protonolysis reaction IrClF5(g) + HCl(g) → IrCl2F4(g) + HF(g); ωB97X-D3(BJ); r(Ir–F) of the reacting bond in the first reactant: 1.84 Å; Ir–F Mayer bond order in the first reactant (reacting bond): 0.93; Hirshfeld charge of Ir in the first reactant: 0.78 e; bond distance d(H–Cl) (reactant 2, reacting bond): 1.28 Å; Mayer bond index for the H-Cl bond that reacts in the second reactant: 0.99